When C₁₆H₁₀AuN₆NaS₆ (P2₁/c, #14) is calculated with r2SCAN+rVV10, the principal EFG component V$_{zz}$ at the Na site is -0.70 ×10²¹ V/m², the asymmetry parameter of the electric field gradient at Na is 0.51, the unsigned quadrupole coupling constant (QCC) of Na is 1.77 MHz and the highest nuclear quadrupole resonance frequency of sodium is 0.922 MHz.